DFT results

wurtzite-derived Mg2SbN3 (Cmc21), (100) surface, 15.4 Å film | SevenNet-0 (machine-learned potential) | surface energy γ: 1.2 J m⁻²
tetragonal Au4Al (#87), (110) facet, thickness t = 10.2 Å | r2SCAN+SOC (remark: doubtful: it includes the strain energy of another functional's geometry) | surface energy γ: 0.7 J m⁻²
monoclinic PtNi3 (#12), (010) facet, thickness t = 5.2 Å | MACE-MPA-0 (machine-learned potential) | surface energy γ: 2.2 J m⁻²
trigonal ordered Cs1.5Rb0.5KSb (#156), (11-20) facet, thickness t = 12.3 Å | r2SCAN | surface energy γ: 0.2 J m⁻²
tetragonal Th2NSbO (#119), (100) facet, thickness t = 6.0 Å | r2SCAN (remark: doubtful: it includes the strain energy of another functional's geometry) | surface energy γ: 1.5 J m⁻²
trigonal YCuSe2 (#156), (11-20) facet, thickness t = 6.1 Å | AM05 (remark: doubtful: it includes the strain energy of another functional's geometry) | surface energy γ: 0.7 J m⁻²
TiFe2Si (Fm-3m), (110) surface, 6.0 Å film | BEEF-vdW (remark: doubtful) | surface energy γ: 2.8 J m⁻²
tetragonal RhNi (#141), (100) facet, thickness t = 7.2 Å | r2SCAN (remark: doubtful: it includes the strain energy of another functional's geometry) | surface energy γ: 2.6 J m⁻²
V2CGe (R3m), (11-20) surface, 8.8 Å film | HSE06 (remark: doubtful: it includes the strain energy of another functional's geometry) | surface energy γ: 2.6 J m⁻²
Sc2Zn3Al (P63/mmc), (10-10) surface, 4.5 Å film | PBEsol | surface energy γ: 1.5 J m⁻²
BaCuSe2 (P4/nmm), (100) surface, 9.1 Å film | HSE06 (remark: doubtful: it includes the strain energy of another functional's geometry) | surface energy γ: 0.5 J m⁻²
Rh4Pt5Zn (P4/mmm), (110) surface, 5.8 Å film | PET-OMat-S (machine-learned potential) | surface energy γ: 2.0 J m⁻²
Ti2PdN (P63/mmc), (11-20) surface, 7.4 Å film | PBEsol | surface energy γ: 2.3 J m⁻²
CoVO4 (C2/m), (100) surface, 11.0 Å film | r2SCAN | surface energy γ: 1.1 J m⁻²
ZrNb3N4 (P-6m2), (11-20) surface, 4.5 Å film | SevenNet-0 (machine-learned potential) | surface energy γ: 1.7 J m⁻²
hexagonal TiCo3 (#194), (0001) facet, thickness t = 18.5 Å | PBEsol | surface energy γ: 2.6 J m⁻²
tetragonal Pt4AuCu (#123), (110) facet, thickness t = 5.9 Å | AM05 (remark: doubtful: it includes the strain energy of another functional's geometry) | surface energy γ: 2.2 J m⁻²
orthorhombic CrCo2 (#63), (010) facet, thickness t = 12.8 Å | PBEsol | surface energy γ: 3.5 J m⁻²
In6GaBi2 (C2/m), (001) surface, 7.9 Å film | HSE06 (remark: doubtful: it includes the strain energy of another functional's geometry) | surface energy γ: 0.3 J m⁻²
monoclinic NiCu2Sn4 (#12), (001) facet, thickness t = 10.3 Å | HSE12 (remark: doubtful: it includes the strain energy of another functional's geometry) | surface energy γ: 0.7 J m⁻²
orthorhombic CoTeO3 (#62), (001) facet, thickness t = 10.5 Å | HISS (remark: not the ground state; doubtful: it includes the strain energy of another functional's geometry) | surface energy γ: 0.5 J m⁻²
orthorhombic AgSbSe (#62), (010) facet, thickness t = 10.7 Å | r2SCAN+rVV10+SOC (remark: doubtful: it includes the strain energy of another functional's geometry) | surface energy γ: 0.5 J m⁻²
tetragonal ZrMoO4 (#141), (110) facet, thickness t = 8.8 Å | PBEsol | surface energy γ: 1.5 J m⁻²
tetragonal CaYSe2F (#129), (100) facet, thickness t = 4.0 Å | PET-MAD-S 1.6 (machine-learned potential) | surface energy γ: 0.5 J m⁻²
trigonal SrLa2 (#164), (10-11) facet, thickness t = 12.4 Å | PBEsol | surface energy γ: 0.7 J m⁻²
trigonal Sr2CdO3 (#164), (11-20) facet, thickness t = 10.6 Å | PBEsol | surface energy γ: 1.1 J m⁻²
monoclinic YMoN3 (#11), (010) facet, thickness t = 5.4 Å | HSE06 | surface energy γ: 1.3 J m⁻²
monoclinic Ag6ZnGa5 (#12), (010) facet, thickness t = 8.7 Å | HSE06 (remark: doubtful: it includes the strain energy of another functional's geometry) | surface energy γ: 0.7 J m⁻²
orthorhombic Cd2HgTe3 (#31), (100) facet, thickness t = 6.9 Å | GAM (remark: doubtful: it includes the strain energy of another functional's geometry) | surface energy γ: 0.2 J m⁻²
tetragonal Sc4ZrRu5 (#123), (101) facet, thickness t = 12.5 Å | PET-OMAD-S (machine-learned potential) | surface energy γ: 2.4 J m⁻²
trigonal Mo2Zn (#164), (10-10) facet, thickness t = 11.5 Å | r2SCAN+D3(BJ) | surface energy γ: 3.6 J m⁻²
MgPd8 (I4/mmm), (100) surface, 4.1 Å film | HSE06 (remark: doubtful: it includes the strain energy of another functional's geometry) | surface energy γ: 1.6 J m⁻²